Calculated properties

| Compound | Case | Theory | Remark | Result |
|---|---|---|---|---|
| OOH adsorbed on Ir(111) precovered with 2.5 Me-amd per nm² | 1.61 nm² cell, Me-amd: N,N'-dimethylacetamidinate | r2SCAN+rVV10//rev-vdW-DF2 | the same calculation in rev-vdW-DF2 missed its lab check on clean surfaces; an adsorbed state may be short-lived | formation energy referenced to gas-phase H₂O and H₂ 3.06 eV |
| C2H5 adsorbed on Mo(110) precovered with 1.1 PhMe per nm² | 1.75 nm² cell | optB88-vdW//rev-vdW-DF2 | the same calculation in rev-vdW-DF2 missed its lab check on clean surfaces | formation energy referenced to gas-phase CH₄ and H₂ 0.57 eV |